compound, case, functional, remark, result
reaction chd* → cyclo[CH₂CHCHCHCHCH]* + H* on Ru(0001) precovered with 2.9 PF₃ per nm², "1.02 nm² cell, chd: 1,3-cyclohexadiene", harmonic transition-state theory on optB88-vdW//rev-vdW-DF2, "the same calculation in rev-vdW-DF2 missed its lab check on clean surfaces' barriers; may be too fast, as any rise to the separated fragments isn't counted", decadic logarithm of the forward rate coefficient in s⁻¹ at 200 °C 12.7; decadic logarithm of the forward rate coefficient in s⁻¹ at 300 °C 12.8; decadic logarithm of the forward rate coefficient in s⁻¹ at 400 °C 12.8
the reaction Rh(CH2CHCH2)3* + H* → Rh(CH2CHCH2)2* + CH3CHCH2* on Rh(111), -, harmonic transition-state theory on optB88-vdW//rev-vdW-DF2, "the same calculation in rev-vdW-DF2 missed its lab check on barriers; the barrier may be far too high, as the path may not begin at the reactant's lowest pose; only an estimate, as no saddle converged", "log10 of the forward reaction rate per site in s⁻¹ at unit coverages and 200 °C 5.0; log10 of the forward reaction rate per site in s⁻¹ at unit coverages and 300 °C 6.5; log10 of the forward reaction rate per site in s⁻¹ at unit coverages and 400 °C 7.5; lg(k_rev/s⁻¹) at 300 °C, site-normalised, unit coverages -8.0"
reaction Ir(EtCp)(cod)* → Ir(cyclo[CH2CH2CHCHCH2CHCHCH])(EtCp)* + H* on Ir(100), "cod: 1,5-cyclooctadiene", harmonic transition-state theory on r²SCAN+rVV10//rev-vdW-DF2, the same calculation in rev-vdW-DF2 missed its lab check on barriers, decadic logarithm of the forward rate coefficient in s⁻¹ at 200 °C 9.3; decadic logarithm of the forward rate coefficient in s⁻¹ at 300 °C 9.9; decadic logarithm of the forward rate coefficient in s⁻¹ at 400 °C 10.4; log10 of the reactive sticking coefficient at 300 °C 0.0
the reaction CH3OH* → CH3O* + H* on Mo(110) precovered with 1.1 PhMe per nm², 1.75 nm² cell, harmonic transition-state theory on optB88-vdW//rev-vdW-DF2, the same calculation in rev-vdW-DF2 missed its lab check on clean surfaces' barriers, "decadic logarithm of the forward rate coefficient in s⁻¹ at 200 °C 11.3; decadic logarithm of the forward rate coefficient in s⁻¹ at 300 °C 11.5; decadic logarithm of the forward rate coefficient in s⁻¹ at 400 °C 11.7; lg(k_rev/s⁻¹) at 300 °C, site-normalised, unit coverages -2.6"
reaction Al(CH3)* + H* → Al* + CH4* on Al/Cu-terminated θ-CuAl2(101), -, harmonic transition-state theory on RPBE//rev-vdW-DF2, -, "log10 of the forward reaction rate per site in s⁻¹ at unit coverages and 200 °C -4.8; log10 of the forward reaction rate per site in s⁻¹ at unit coverages and 300 °C -1.7; log10 of the forward reaction rate per site in s⁻¹ at unit coverages and 400 °C 0.5; lg(k_rev/s⁻¹) at 300 °C, site-normalised, unit coverages -3.9"
reaction Al(CH3CH(CH2)CH3)3* → Al(CH3CH(CH2)CH3)2* + CH3CH(CH2)CH3* on Al-terminated RuAl(100) precovered with 6.2 CO per nm², 1.61 nm² cell, harmonic transition-state theory on r²SCAN+rVV10//rev-vdW-DF2, "the same calculation in rev-vdW-DF2 missed its lab check on clean surfaces' barriers; the layer rearranges into a higher form than its reference, and a lower one may exist; an adsorbed state may be short-lived; the barrier may be far too high, as the path may not begin at the reactant's lowest pose; only an estimate, as no saddle converged; may be too fast, as any rise to the separated fragments isn't counted", decadic logarithm of the forward rate coefficient in s⁻¹ at 200 °C -1.7; decadic logarithm of the forward rate coefficient in s⁻¹ at 300 °C 0.9; decadic logarithm of the forward rate coefficient in s⁻¹ at 400 °C 2.7
C₂H₄* → CH₂CH* + H* over the clean Al-terminated D023-ZrAl₃(110) surface, -, harmonic transition-state theory on rev-vdW-DF2, this method missed its lab check on barriers, "decadic logarithm of the forward rate coefficient in s⁻¹ at 200 °C 1.1; decadic logarithm of the forward rate coefficient in s⁻¹ at 300 °C 3.2; decadic logarithm of the forward rate coefficient in s⁻¹ at 400 °C 4.6; lg(k_rev/s⁻¹) at 300 °C, site-normalised, unit coverages 4.4; log10 of the reactive sticking coefficient at 300 °C -4.7"
the reaction CCHCHCHCO* → CCHCHCHC* + O* on Pt(111), -, harmonic transition-state theory on rev-vdW-DF2, this method missed its lab check on barriers, "decadic logarithm of the forward rate coefficient in s⁻¹ at 200 °C -10.4; decadic logarithm of the forward rate coefficient in s⁻¹ at 300 °C -6.3; decadic logarithm of the forward rate coefficient in s⁻¹ at 400 °C -3.4; lg(k_rev/s⁻¹) at 300 °C, site-normalised, unit coverages -1.5"
the reaction Al(CH3)3* → Al(CH3)2* + CH3* on Al/Ni-terminated NiAl(110) precovered with 1.2 dmap per nm², "1.64 nm² cell, dmap: 1-dimethylamino-2-propoxide", harmonic transition-state theory on optB88-vdW//rev-vdW-DF2, "the same calculation in rev-vdW-DF2 missed its lab check on clean surfaces' barriers; the layer rearranges into a lower form than its reference; counts from the reactant's rearranged layer; the top may be too high, as its layer is in a higher form than the reactant's; the search may have missed a lower arrangement of the layer; may be too fast, as any rise to the separated fragments isn't counted", decadic logarithm of the forward rate coefficient in s⁻¹ at 200 °C 7.0; decadic logarithm of the forward rate coefficient in s⁻¹ at 300 °C 8.0; decadic logarithm of the forward rate coefficient in s⁻¹ at 400 °C 8.8
SiHCl₃* → SiCl₃* + H* on Si-terminated TaSi₂(10-12) with 11.8 Si/nm² preadsorbed, 1.53 nm² cell, harmonic transition-state theory on RPBE//rev-vdW-DF2, "may be too fast, as any rise to the separated fragments isn't counted; the reactant is unbound in this method, so this means little", decadic logarithm of the forward rate coefficient in s⁻¹ at 200 °C 6.6; decadic logarithm of the forward rate coefficient in s⁻¹ at 300 °C 7.5; decadic logarithm of the forward rate coefficient in s⁻¹ at 400 °C 8.1
decomposition of adsorbed SiClCH₂CHCH₂ to adsorbed CH₂CHCH₂ and adsorbed SiCl on Co/Si-terminated CoSi₂(110), -, harmonic transition-state theory on r²SCAN+rVV10//rev-vdW-DF2, the same calculation in rev-vdW-DF2 missed its lab check on barriers; the surface itself rearranges, decadic logarithm of the forward rate coefficient in s⁻¹ at 200 °C 2.1; decadic logarithm of the forward rate coefficient in s⁻¹ at 300 °C 4.1; decadic logarithm of the forward rate coefficient in s⁻¹ at 400 °C 5.5
the reaction Hf(N(CH3)2)2(NH2)(Cp)* → Hf(N(CH3)2)2(Cp)* + NH2* on Hf/N-terminated HfN(100), -, harmonic transition-state theory on r²SCAN+rVV10//rev-vdW-DF2, the same calculation in rev-vdW-DF2 missed its lab check on barriers, "decadic logarithm of the forward rate coefficient in s⁻¹ at 200 °C 3.4; decadic logarithm of the forward rate coefficient in s⁻¹ at 300 °C 5.1; decadic logarithm of the forward rate coefficient in s⁻¹ at 400 °C 6.4; lg(k_rev/s⁻¹) at 300 °C, site-normalised, unit coverages 6.8"